## hydroxylated hexagonal La₂O₃(0001) with a surface OH concentration of 10.0 × 10¹⁴ cm⁻², C atom (in C12H29N3Ta; bonded to 2 H, N and C; 4.0 Å above the adsorbate-free surface's top heavy atom) of the adsorbed product of the step O-H* + Ta(NtBu)(NEt2)3 → O-Ta(NtBu)(NEt2)2* + HNEt2, 0.83 nm⁻² coverage
r²SCAN ΔSCF on r²SCAN+rVV10 geometries results
remark: not checked against measurements; one of several forms of this termination; the surface is metastable, as it has a lower form; the product may have lower forms
initial-state part of the C 1s shift (relative to C bonded to 2 H, N and C in gaseous Ta(NtBu)(NEt2)3, a mean over 6 such atoms): -0.96 eV

## bare Mo(110), C atom (in C6H18N3Ti; bonded to 3 H and N; C-N 1.44 Å) of the adsorbed product of the step Ti(NMe2)4 → Ti(NMe2)3* + NMe2*, coverage 0.89 per nm²
r²SCAN ΔSCF on r²SCAN+rVV10 geometries results
remark: not checked against measurements; the product may have lower forms
initial-state part of the C 1s shift (relative to C bonded to 3 H and N in gaseous Ti(NMe2)4, a mean over 8 such atoms, after adding the adsorbate-free surface's work function): 1.30 eV

## H-terminated Si(100)-(2×1) (one H per dimer atom), C atom (in C8H18N2Ni; bonded to 2 N and C) of the adsorbed product of the step Si-H* + Ni(iPr-amd)2 → Si-Ni(iPr-amd)* + HiPr-amd (iPr-amd = N,N'-diisopropylacetamidinato), 0.85 nm⁻² coverage
r²SCAN ΔSCF on r²SCAN+rVV10 geometries results
remark: not checked against measurements; the product may have lower forms
C 1s initial-state shift vs. C bound to 4 H in CH₄(g): 3.47 eV